Task: estimate the LDA result for WMo3C4 in Pmm2, no. 25 (+1.6% (001) biaxial strain).
Answer: density of states within about 0.2 eV of the Fermi level 0.208 states/eV per atom